Simulation summary

PBEsol gives ordered Sn0.5Ge2.5N4 in R-3m (under uniaxial strain of +2% in the [1-100] direction, other dimensions fixed) (remark: doubtful) a hole effective mass (harmonic mean over directions) of 0.807 m0.
LDA gives ordered Ga0.5In1.5O3 in Cm (remark: doubtful) a hole effective mass (harmonic mean over directions) of 1.411 m0.
PBEsol predicts that NaScHf2O6 in Pmm2 (under 1.5 GPa pressure) (remark: doubtful) has a hole effective mass (harmonic mean over directions) of 1.797 m0.
PBEsol+U gives BeZn2SSe2 in P3m1 a hole effective mass (harmonic mean over directions) of 0.332 m0.
r²SCAN predicts that pyrite-type HAlO2 (+2.4% uniaxial deformation along [001]) has a hole effective mass (harmonic mean over directions) of 1.128 m0, a strain energy per atom of 4.814 meV per atom and a uniaxial stress (+ tensile, − compressive) of 9.283 GPa.
GFN1-xTB (tight binding) gives 3R-MoSSe in R3m (+2% biaxial strain in the (0001) plane, other dimensions held) (remark: doubtful: it relaxed to a cell whose proportions differ from the given one's by over 8%) a hole effective mass (harmonic mean over directions) of 1.195 m0, a strain energy per atom of 7.924 meV per atom and a mean in-plane normal stress in the tension-positive convention of 3.256 GPa.
PBE+D3(BJ) predicts that W3MoSe4Te4 in Cm has a hole effective mass (harmonic mean over directions) of 1.272 m0.
optB88-vdW predicts that Li5AgO2S in P4/mmm (+1.5% uniaxial strain along [100], other dimensions held) (remark: doubtful) has a hole effective mass (harmonic mean over directions) of 1.189 m0.
PBE predicts that chalcopyrite MgSiP2 (+1.6% uniaxial deformation along [001]) has a hole effective mass (harmonic mean over directions) of 0.345 m0, a strain energy per atom of 0.630 meV per atom and a uniaxial stress (+ tensile, − compressive) of 0.643 GPa.
r²SCAN predicts that cubic perovskite CsMgF3 has a hole effective mass (harmonic mean over directions) of 1.303 m0.
LDA predicts that Mg4Zn3O7 in R-3m (+2.25% uniaxial strain along [0001]) has a hole effective mass (harmonic mean over directions) of 1.163 m0.
PBE predicts that Ba2FeTaO6 in Fm-3m (remark: doubtful: the gap is so narrow that the bands may be inverted) has a hole effective mass (harmonic mean over directions) of 0.704 m0.
PBE gives ordered ZnSe0.4Te0.6 in R3m (biaxially strained by +2% in the (10-10) plane) a hole effective mass (harmonic mean over directions) of 0.165 m0, a strain energy per atom of 5.634 meV per atom and a mean in-plane normal stress in the tension-positive convention of 1.705 GPa.
r2SCAN+D3(BJ) predicts that YSc2Ga2N5 in Imm2 (-0.8% uniaxial deformation along [001]) has a hole effective mass (harmonic mean over directions) of 0.440 m0, a strain energy per atom of 0.780 meV per atom and a uniaxial stress (+ tensile, − compressive) of -2.814 GPa.
r²SCAN gives CaCN2 in R-3m (biaxially strained by +0.5% in the (0001) plane) a hole effective mass (harmonic mean over directions) of 0.875 m0, a strain energy per atom of 0.259 meV per atom and a mean in-plane normal stress in the tension-positive convention of 0.548 GPa.
PBEsol predicts that KLaSn2O6 in P4/mmm (remark: doubtful) has a hole effective mass (harmonic mean over directions) of 2.062 m0.
PBE predicts that LuTaO4 in Cmmm has a hole effective mass (harmonic mean over directions) of 3.289 m0.
LDA gives InCu7O4 in C2/m (+0.5% uniaxial deformation along [001]) a hole effective mass (harmonic mean over directions) of 1.466 m0.
PBEsol predicts that LaPb2TaO6 in C2/m (biaxially strained by +3% in the (001) plane) has a hole effective mass (harmonic mean over directions) of 0.763 m0, a strain energy per atom of 9.958 meV per atom and a mean in-plane normal stress in the tension-positive convention of 3.380 GPa.
mBJ predicts that B-Ta2O5 in C2/c (remark: doubtful) has a hole effective mass (harmonic mean over directions) of 3.810 m0.
rVV10 predicts that Ge2SSe in P21/c has a hole effective mass (harmonic mean over directions) of 0.595 m0 and a ΔE relative to the Pmn21 configuration of -1.505 meV per atom.
PBE gives AgAuO in Cmme (+2.4% uniaxial strain along [100]) a hole effective mass (harmonic mean over directions) of 0.292 m0.
r²SCAN predicts that Sc2O3 in R-3c (under 2 GPa pressure) has a hole effective mass (harmonic mean over directions) of 1.358 m0.
PBEsol gives ordered Hf0.8Ti0.2O2 in C2/m (remark: doubtful) a hole effective mass (harmonic mean over directions) of 0.688 m0.
revPBE predicts that an ultrathin sheet of ZrPtS2Se2 (+0.75% in-plane uniaxial strain perpendicular to the shortest lattice vector) has a hole effective mass (harmonic mean over directions) of 0.363 m0.
PBE+U predicts that Pb3ZrTi2O9 in P4mm has a hole effective mass (harmonic mean over directions) of 0.599 m0.
PBEsol gives KBaI2Br in P4/mmm (remark: doubtful) a hole effective mass (harmonic mean over directions) of 1.521 m0.
r²SCAN predicts that SnGe3Si2N8 in Pm (remark: doubtful) has a hole effective mass (harmonic mean over directions) of 1.545 m0.
r2SCAN+rVV10 predicts that Ba2SrTi3O9 in Pm (remark: doubtful) has a hole effective mass (harmonic mean over directions) of 1.280 m0.
PBE predicts that BaAg2S2 in P-3m1 has a hole effective mass (harmonic mean over directions) of 0.352 m0.
GLLB-SC gives MgCdTe2 in P3m1 (at 8 GPa) a hole effective mass (harmonic mean over directions) of 0.384 m0.
rev-vdW-DF2 predicts that MgSn3O4 in Amm2 has a hole effective mass (harmonic mean over directions) of 0.919 m0.